We ran DFT-PBEsol on AlSiGeTaO8 [I-4m2] and found that its calculated E_g^dir is 3.878 eV. When HfZr2NbO8 [P-4m2] (at 4 GPa) is calculated with DFT-PBEsol (remark: doubtful), the DOS near E_F (about ±0.4 eV) is 0.250 states/eV per atom.